First-principles data

- non-crystalline Ga-Zn oxide of metal composition Ga:Zn = 5:1, Ga atom (neighbours O at 1.88, 1.90, 1.94, 1.96 and 2.05 Å; nearest metal Ga at 2.92 Å), quenched, defect-free, sample ID 7: LAK ΔSCF on r2SCAN geometries (remark: not checked against measurements; a learned potential made the glass) ΔE_B(Ga 2p) with respect to the pristine-film Ga average 0.07 eV
- non-crystalline Ga2O3, Ga atom (with a share of the trapped electrons; neighbours O at 1.90, 1.96 and 1.97 Å; nearest metal Ga at 2.73 Å; 1.25 Å from the defect) at an O vacancy (charge 0; the missing O was bonded to 4 Ga; nearest metals Ga at 1.2 Å, Ga at 1.7 Å, Ga at 2.2 Å, Ga at 2.5 Å and Ga at 3.5 Å): HSE06 ΔSCF on r2SCAN geometries (remark: not checked against measurements; a learned potential made the glass) ΔE_B(Ga 2p) with respect to the pristine-film Ga average -0.58 eV
- non-crystalline In-Ga oxide of metal composition In:Ga = 1:5, Ga atom (neighbours O at 1.84, 1.85 and 1.87 Å; H at 1.58 Å; nearest metal Ga at 2.90 Å; 1.58 Å from the defect) at an O vacancy with one H 3.0 Å away (charge -1; as H on metal; the missing O was bonded to 3 Ga; the metals nearest to the vacant site are Ga at 1.4 Å, Ga at 1.7 Å, Ga at 2.2 Å, Ga at 3.5 Å and Ga at 3.5 Å): LAK ΔSCF on r2SCAN geometries (remark: not checked against measurements; a learned potential made the glass; metals trap two of the electrons, and in HSE06 such forms are almost never as stable as charge +1; includes a lasting rearrangement of the glass; without the cell's charged background, about 0.2 eV higher per unit of positive charge) ΔE_B(Ga 2p) with respect to the pristine-film Ga average -0.11 eV
- amorphous In-Ga-Zn oxide (In:Ga:Zn = 3:2:1), Ga atom (neighbours O at 1.79, 1.80, 1.83 and 1.95 Å; nearest metal In at 3.02 Å; 2.36 Å from the defect) at interstitial H (charge +1; as a hydroxyl; nearest metals Ga at 2.4 Å, In at 2.5 Å, In at 2.8 Å, In at 2.9 Å and In at 3.0 Å): LAK ΔSCF on r2SCAN geometries (remark: not checked against measurements; a learned potential made the glass; without the cell's charged background, about 0.2 eV higher per unit of positive charge) ΔE_B(Ga 2p) with respect to the pristine-film Ga average 0.24 eV
- non-crystalline In-Ga oxide of metal composition In:Ga = 3:1, Ga atom (with a share of the trapped electrons; neighbours O at 1.86, 1.92 and 2.02 Å; nearest metal In at 2.68 Å; 2.37 Å from the defect) at interstitial H (charge -1; as a hydroxyl; nearest metals Ga at 2.3 Å, Ga at 2.4 Å, In at 2.8 Å, In at 3.0 Å and In at 3.1 Å): LAK ΔSCF on r2SCAN geometries (remark: not checked against measurements; a learned potential made the glass; it may ionize in a larger cell; metals trap two of the electrons, and in HSE06 such forms are almost never as stable as charge +1; without the cell's charged background, about 0.2 eV higher per unit of positive charge) ΔE_B(Ga 2p) with respect to the pristine-film Ga average -0.74 eV